Calculated properties

With PBEsol, we obtain for the (110) surface of rock-salt ZrN (Fm-3m) (6.5 Å film) (remark: doubtful: it includes the strain energy of another functional's geometry) a surface energy of 2.92 J/m². Calculations on the (100) surface of ZrO2 (P42/nmc) (9.1 Å film) with PBEsol yield an ionization potential of 5.13 eV. Calculations on a (101̄0)-oriented surface of TaSiC₂ (P6₃mc, #186) (d_slab = 5.5 Å) with PBEsol yield a calculated band gap of 0.18 eV. With PBEsol, we obtain for AlGa3O6 (Pm) a density of 5.494 g/cm³, a mean distance to the nearest neighbour of 1.915 Å, a lattice constant a of 5.427 Å, a lattice constant b of 3.115 Å, a lattice constant c of 6.204 Å and a β of the conventional cell of 106.9 °.